ZrSn$_2$S$_4$Se$_2$ (space group P3m1) was studied in PET-OMat-S+D3(BJ) (machine-learned potential), where its heat of formation equals -0.83 eV per atom.